Calculations on the reaction Mo(CO)6 → Mo(CO)5* + CO on SiOCH, modeled as methylated amorphous SiO$_{2}$ with 2.8 Si-CH$_{3}$ and 1.4 OH per nm² (surface cell area 1.45 nm²) with optB88-vdW//r2SCAN+rVV10 (remark: r2SCAN+rVV10 missed its lab check on barriers; one patch of a glass that a learned potential made; the slab may have a lower form) yield an E$_{TS}$ − E$_{IS}$, with the adsorbed state as initial state (IS) of 1.30 eV and a transition-state level, with the zero of energy at the separated reactants of 0.55 eV.
Calculations on the reaction C3H9OSi* + H2O → C3H10OSi + OH* at a full inhibitor layer of (dimethylamino)trimethylsilane (bound by SiMe3(NMe2) + H* → SiC3H9* + C2H7N; 3.4 per nm²) on OH-terminated amorphous TiO$_{2}$ (4.1 OH nm⁻²) (surface cell area 1.46 nm²) with optB88-vdW//r2SCAN+rVV10 (remark: r2SCAN+rVV10 missed its lab check on layers' densities and losses; one patch of a glass that a learned potential made) yield an E$_{TS}$ − E$_{IS}$, with the adsorbed state as initial state (IS) of 0.79 eV, a transition-state level, with the zero of energy at the separated reactants of 0.33 eV, a reaction energy before product desorption, relative to the separated reactants of 0.23 eV, a reaction energy between isolated reactants and isolated products of 0.82 eV and an energy required to desorb the gaseous product of 0.59 eV.
Calculations on the ligand transfer F* + SiCl2(CH3)2 → Cl* + SiFCl(CH3)2, which hands Cl to a top In atom (originally bonded to 3 O and 3 F) on fluorinated (111) surface of cubic bixbyite In$_{2}$O$_{3}$, 3.4 F atoms/nm² (1.78 nm² supercell) with RPBE//r2SCAN+rVV10 (remark: r2SCAN+rVV10 missed its lab check on barriers) yield a forward activation barrier starting from the adsorbed reactant of 1.32 eV, a relative energy of the transition state, with the separated reactants as zero of 1.69 eV, an energy barrier of the back reaction from the adsorbed products of 2.00 eV and an overall energy barrier, desorption included (largest energy rise from any state to any later state) of 1.69 eV.
Calculations on the reaction Al-O + HF → Al-F + H-O of one molecule with one Al-O bond in glassy Al$_{2}$O$_{3}$ (local geometry of one bond selected for a low transition state: length 1.88 Å, Al–O–Al angles involving it 94° and 131°, 5 O nearest neighbours at the attacked Al, 3 Al at the leaving O) with r2SCAN on r2SCAN+rVV10 geometries (remark: barely checked against measurements; a learned potential made the glass; other bonds change too; probably about 0.2 eV too low, to judge by coupled cluster on molecules; the search is unsure in glasses with a metal; includes the molecule's move from another atom, where it may react more easily; next to no barrier is left with zero-point energy) yield a barrier to reaction from the molecule's energetically most favourable state beside the bond of 0.04 eV.
With RPBE//r2SCAN+rVV10, we obtain for the etch step (*Si)GeF3 + F(g) → *Si• + GeF4(g) (F• breaking the last Ge-Si back bond, from the Ge side) on Si(111) with one H on each top Si atom (1.15 nm² supercell) (remark: r2SCAN+rVV10 missed its lab check on barriers; a barrierless path may exist; a lower path may exist; its electronic state is in doubt; no saddle was found; semilocal DFT tends to lower or remove radicals' barriers) a barrier height measured from the initial state of the reaction path of -0.03 eV and an overall energy barrier, desorption included (largest energy rise from any state to any later state) of 0.00 eV.
With HSE06-D3(BJ)//r2SCAN+rVV10 with a CCSD(T) cluster correction, we obtain for the etch step (*N)2(*NH)SiBr + HF(g) + H2O(g) → (*N)2(*NH)SiF + HBr(g) + H2O(g) (HF replacing Br, with H2O as the proton's relay) on β-Si$_{3}$N$_{4}$(0001) surface with 6.0 NH$_{2}$ groups and 6.0 NH groups per nm² (cell area 1.50 nm²) (remark: r2SCAN+rVV10 missed its lab check on barriers; a higher saddle may lie on the way; the saddle covers only part of the step) an E(TS) − E(adsorbed reactants) of 1.81 eV, a transition-state energy minus the sum of the isolated reactant energies of 0.76 eV and an energy barrier for the back reaction from the adsorbed product complex of 1.92 eV.
Calculations on the reaction HfCl3* → HfCl2* + Cl* (further dissociation; following HfCl4 → HfCl3* + Cl*; the grafted Hf is bonded to three O of the surface) on uncovered (10$\bar{1}$0) face of ZnO in the wurtzite structure (1.34 nm² supercell) with RPBE//r2SCAN+rVV10 (remark: not checked against measurements) yield an E$_{act}$ of 0.16 eV and a reverse barrier of 0.51 eV.
Calculations on the reaction PH3(g) → PH2* + H* (dissociative adsorption; PH2 goes to the Si atom and H to the Sb atom) at the two atoms of one dimer (bare Si and bare Sb) on clean Si(001)-2×1 (2.36 nm² cell) with HSE06-D3(BJ)//r2SCAN+rVV10 (remark: r2SCAN+rVV10 missed its lab check on barriers; its electronic state is in doubt; the adsorbed state is at another site) yield a surface reaction barrier from the adsorbed reactant, E$_{act}$ of 1.57 eV.
Calculations on the reaction SiH2(g) → SiH2* (addition to dangling bonds; the Si atom bridges the two sites) at two neighbouring atoms of a step's edge (bare Si and bare Si) on otherwise hydrogen-covered (000$\bar{1}$) face of 4H-SiC with bilayer steps (2.62 nm² supercell) with rev-vdW-DF2//r2SCAN+rVV10 (remark: r2SCAN+rVV10 missed its lab check on barriers; a spin crossing wasn't calculated; the saddle may be that of another motion) yield a surface reaction barrier from the adsorbed reactant, E$_{act}$ of 0.03 eV and a reverse barrier of 1.63 eV.
Calculations on the reaction SiH2* → SiH* + H* (decomposition of an adsorbed fragment; the group's H moves to a surface Si atom that is bonded to its site) bridging neighbouring atoms of two dimers in one row (Si and Si) on otherwise clean Si(001)-2×1, with one Ge atom in the nearest like top site that isn't bonded to the site (2.36 nm² cell) with RPBE//r2SCAN+rVV10 (remark: r2SCAN+rVV10 missed its lab check on barriers; the reference surface relaxed to a lower form) yield an E$_{act}$ of 0.79 eV and a reverse barrier of 0.78 eV.
With ωB97M-V//r2SCAN+rVV10, we obtain for the reaction O-H* + InCl3 → O-InCl2* + HCl (first ligand exchange) on hydroxylated rutile SnO$_{2}$(110) (4.7 terminal OH nm⁻², 4.7 bridging OH nm⁻²) (1.29 nm² supercell) (remark: r2SCAN+rVV10 missed its lab check on barriers; other bonds change too; sensitive to the slab's thickness) a surface reaction barrier from the adsorbed reactant, E$_{act}$ of 1.21 eV, a ΔE‡ measured from the infinitely separated reactants of -0.65 eV, a reverse barrier height with respect to the products in their adsorbed state of 0.23 eV and an overall activation energy, largest rise from any state to a later one, with desorption included of 1.23 eV.
Calculations on the reaction HexSH → C6H13S* + H* (by S-H scission, with the H going to the surface's N; HexSH = hexanethiol) on pristine (100) surface of TiN (surface cell area 1.16 nm²) with rev-vdW-DF2//r2SCAN+rVV10 (remark: r2SCAN+rVV10 missed its lab check on barriers; crowded by its periodic images) yield an E$_{TS}$ − E$_{IS}$, with the adsorbed state as initial state (IS) of 0.28 eV.
Calculations on the reaction O-H* + O-HfBr3* → (O)2HfBr2* + HBr (later ligand exchange; following O-H* + HfBr4 → O-HfBr3* + HBr; the grafted Hf is bonded to two O and one OH of the surface) on hydroxylated monoclinic HfO2(-111), with 2.3 terminal OH and 2.3 bridging OH per nm² (1.31 nm² cell) with ωB97M-V//r2SCAN+rVV10 (remark: r2SCAN+rVV10 missed its lab check on barriers; a lower path may exist; other bonds change too; the saddle may be that of another motion) yield an E$_{act}$ of 2.13 eV, a reverse barrier height with respect to the products in their adsorbed state of -0.03 eV and an overall activation energy, largest rise from any state to a later one, with desorption included of 2.68 eV.
With r2SCAN+rVV10, we obtain for the reaction O-H* + SiH3(NiPr2) → O-SiH3* + HNiPr2 (first ligand exchange) on amorphous InGaZnO$_{4}$ with a surface OH concentration of 6.9 per nm² (1.16 nm² supercell) (remark: this method missed its lab check on barriers; a higher saddle may lie on the way; one patch of a glass that a learned potential made) a surface reaction barrier from the adsorbed reactant, E$_{act}$ of 0.54 eV, a ΔE‡ measured from the infinitely separated reactants of -0.42 eV and an overall activation energy, largest rise from any state to a later one, with desorption included of 0.54 eV.
Calculations on the reaction OH* + aniline → NHPh* + H2O on OH-terminated a-MoO$_{3}$ (4.1 OH/nm²) as a model for molybdenum native oxide (surface cell area 1.46 nm²) with optB88-vdW//r2SCAN+rVV10 (remark: r2SCAN+rVV10 missed its lab check on barriers; an electron probably moves on adsorption; one patch of a glass that a learned potential made; the adsorbed molecule is an ion) yield an E$_{TS}$ − E$_{IS}$, with the adsorbed state as initial state (IS) of 1.42 eV.
With optB88-vdW//r2SCAN+rVV10, we obtain for the reaction C4H7O* + H2O → butanal + OH* at a full inhibitor layer of butanal (bound by butanal → C4H7O* + ½ H2; 3.8 per nm²) on bare Ru(0001) surface (surface cell area 1.57 nm²) (remark: r2SCAN+rVV10 missed its lab check on layers' densities and losses; includes a rearrangement of the surface) an E$_{TS}$ − E$_{IS}$, with the adsorbed state as initial state (IS) of 0.55 eV.
Calculations on the reaction In(CH3)3(g) + H* → In(CH3)2* + CH4(g) (exchange with a surface group; the molecule's C atom bonds to the surface group's H atom, and the rest of the molecule stays on the surface) at a surface P atom on H-capped InP(001)-2×2 (one H atom per surface dimer, 1.39 nm² supercell) with RPBE//r2SCAN+rVV10 (remark: not checked against measurements) yield a surface reaction barrier from the adsorbed reactant, E$_{act}$ of 0.96 eV, a ΔE‡ measured from the infinitely separated reactants of 0.97 eV and a reverse barrier height with respect to the products in their adsorbed state of 1.54 eV.
With RPBE//r2SCAN+rVV10, we obtain for the reaction SiMe3(NMe2) → SiMe3* + NMe2* (dissociative adsorption) on bare Au(111) surface (1.16 nm² supercell) (remark: r2SCAN+rVV10 missed its lab check on barriers) a surface reaction barrier from the adsorbed reactant, E$_{act}$ of 2.26 eV, a ΔE‡ measured from the infinitely separated reactants of 2.91 eV and a ΔE‡_overall, largest rise from any state to a subsequent one of 2.91 eV.
With r2SCAN on r2SCAN+rVV10 geometries, we obtain for the reaction Si-O + HF → Si-F + H-O of one molecule with one Si-O bond in glassy Zn$_{2}$SiO$_{4}$ (via the lowest-energy TS located among the bonds studied) (remark: barely checked against measurements; a learned potential made the glass; probably about 0.2 eV too low, to judge by coupled cluster on molecules; the search is unsure in glasses with a metal; the molecule may have easier ways to react; a higher saddle may lie on the way; the molecule is no longer intact at the start) a barrier to reaction from the molecule's energetically most favourable state beside the bond of 0.64 eV.
Calculations on the reaction Si-O + H2O → Si-OH + H-O of one molecule with one Si-O bond in amorphous porous organosilicate (SiCOH) with a 2:3 molar ratio of methyl groups to silicon (Si$_{27}$C$_{18}$O$_{45}$H$_{54}$ structural model) (via the lowest-energy TS located among the bonds studied) with r2SCAN+rVV10 (remark: barely checked against measurements; the glass is a bond-switching model; probably about 0.2 eV too low, to judge by coupled cluster on molecules) yield a barrier to reaction from the molecule's energetically most favourable state beside the bond of 1.35 eV.
With optB88-vdW//r2SCAN+rVV10, we obtain for the reaction N-H* + Ru(EtCp)(dmpd) → N-Ru(dmpd)* + EtCpH (Ru(EtCp)(dmpd) = (2,4-dimethylpentadienyl)(ethylcyclopentadienyl)ruthenium) on AlN(0001) with three NH$_{2}$ and one NH$_{3}$ per four surface Al atoms (surface cell area 1.00 nm²) (remark: r2SCAN+rVV10 missed its lab check on barriers; crowded by its periodic images; the polar slab has an unscreened field) an E$_{TS}$ − E$_{IS}$, with the adsorbed state as initial state (IS) of 3.13 eV and a transition-state level, with the zero of energy at the separated reactants of 2.15 eV.
Calculations on the reaction Ta(NMe2)5 → Ta(NMe2)4* + NMe2* (dissociative adsorption) on bare Ir(111) (1.02 nm² cell) with r2SCAN+rVV10 (remark: this method missed its lab check on barriers; crowded by its periodic images) yield a surface reaction barrier from the adsorbed reactant, E$_{act}$ of 0.04 eV, a ΔE‡ measured from the infinitely separated reactants of -2.11 eV, a reverse barrier of 0.79 eV and a ΔE‡_overall, largest rise from any state to a subsequent one of 0.04 eV.
Calculations on the reaction Cl* + H* → HCl(g) (recombinative desorption) with one atom from each of two neighbouring top atoms that aren't dimerised (GeH-Cl and GeH-H) on otherwise H-covered Ge (001)-2×1 surface with +1.5% in-plane lattice strain (2.64 nm² supercell) with HSE06-D3(BJ)//r2SCAN+rVV10 with a ωB97M-V cluster correction (remark: r2SCAN+rVV10 missed its lab check on barriers; a lower path may exist) yield an E$_{act}$ of 2.28 eV and a reverse barrier height with respect to the products in their adsorbed state of 1.81 eV.
Calculations on the reaction H* + H* → H2(g) (recombinative desorption) at the two atoms of one dimer (Si-H and Sn-H) on Si(001) surface with a 2×1 surface unit cell and H termination (2.36 nm² supercell) with HSE06-D3(BJ)//r2SCAN+rVV10 with a CCSD(T) cluster correction (remark: r2SCAN+rVV10 missed its lab check on barriers; a higher saddle may lie on the way; the surface rearranged as it relaxed) yield an E$_{act}$ of 2.05 eV and a reverse barrier height with respect to the products in their adsorbed state of 0.63 eV.
With HSE06-D3(BJ)//r2SCAN+rVV10, we obtain for the reaction NH2* + aniline → NHPh* + NH3 (surface group's replacement) on GaN(10-10), with one NH2 on each top Ga and one H on each top N (0.99 nm² cell) (remark: not checked against measurements) a surface reaction barrier from the adsorbed reactant, E$_{act}$ of 1.52 eV, a ΔE‡ measured from the infinitely separated reactants of 0.74 eV, a reverse barrier height with respect to the products in their adsorbed state of 1.50 eV and an overall activation energy, largest rise from any state to a later one, with desorption included of 1.52 eV.
With RPBE//r2SCAN+rVV10, we obtain for the etch step *W + *Cl → WCl(g) (the W is an adatom, and takes Cl from the terrace) on W(110) with 0.9×10¹⁴ Cl/cm² on its terrace (1.13 nm² supercell) (remark: not checked against measurements; a higher saddle may lie on the way) an E$_{act}$ of 0.48 eV and an energy barrier of the back reaction from the adsorbed products of 0.29 eV.
Calculations on the reaction Si-N + NH3 → Si-NH2 + H-N of one molecule with one Si-N bond in glassy Si$_{2}$N$_{2}$O (avg. over 3 typical bond sites) with rev-vdW-DF2 on r2SCAN+rVV10 geometries (remark: barely checked against measurements; a learned potential made the glass; probably about 0.2 eV too low, to judge by coupled cluster on molecules; at some sites the attacked bond doesn't fully break; at some sites a higher saddle may lie on the way; at some sites it includes the molecule's move from another atom, where it may react more easily) yield a barrier to reaction from the molecule's energetically most favourable state beside the bond of 1.89 eV.
With r2SCAN+rVV10, we obtain for the reaction Mg(C5H5)2(g) + NH2* → NH(MgC5H5)* + C5H6(g) (exchange with a surface group; the two bonds swap partners) at a surface In atom on otherwise clean (10$\bar{1}$0)-oriented InN surface (adjacent N-H group, surface supercell of 1.61 nm²) (remark: not checked against measurements; a higher saddle may lie on the way; a lower path may exist; the saddle covers only a later part of the step; the surface rearranged as it relaxed) a forward barrier from the beginning of the reaction path of 2.45 eV, a ΔE‡ measured from the infinitely separated reactants of -0.15 eV and a reverse barrier height with respect to the products in their adsorbed state of 1.32 eV.
With r2SCAN+rVV10, we obtain for the reaction MoO2Cl* + H2 → (MoO2Cl·H2)* (with its H-H bond parted) on hydroxylated monoclinic ZrO2(-111), with 4.5 bridging OH per nm², carrying the product of O-H* + MoO2Cl2 → O-MoO2Cl* + HCl (surface cell area 1.33 nm²) (remark: not checked against measurements; the precursor's own reaction is doubtful) an E$_{TS}$ − E$_{IS}$, with the adsorbed state as initial state (IS) of 1.79 eV and a transition-state level, with the zero of energy at the separated reactants of 1.60 eV.
Calculations on the reaction Ta(NMe2)5 → TaC8H24N4* + C2H6N* (Ta(NMe2)5 = pentakis(dimethylamido)tantalum) on bare Mo(110) surface (surface cell area 1.12 nm²) with optB88-vdW//r2SCAN+rVV10 (remark: r2SCAN+rVV10 missed its lab check on barriers; the adsorbed molecule has a nearly broken bond; the saddle may be that of another motion) yield an E$_{TS}$ − E$_{IS}$, with the adsorbed state as initial state (IS) of 0.95 eV.